DFT results

Crystal & Symmetry & Case & Method & Remark & Substitution energy E$_{sub}$ [eV] \\
\hline
m-hafnium oxide & - & bismuth dopant on a hafnium site, 1 in 8 & LDA & doubtful: it includes the strain energy of another functional's geometry & 9.34 \\
beta-AgMgSb & - & silicon dopant on an antimony site, 1 in 8 & revPBE & doubtful: it includes the strain energy of another functional's geometry & 1.04 \\
LaRu2Al2B & P4/mmm & Co substituting for Ru, 1 in 8 & PBEsol & - & 0.54 \\
CuHf2Sb3 & P-4m2 & Zn substituting for Cu, 1 in 4 & PET-MAD-S 1.6 (machine-learned potential) & - & -0.38 \\